First-principles data

## B6 Co21 Mn2 (Fm-3m)
r2SCAN results
pressure coefficient of the highest-frequency mode: 4.5 cm-1/GPa
Gruneisen parameter of the highest phonon mode: 1.61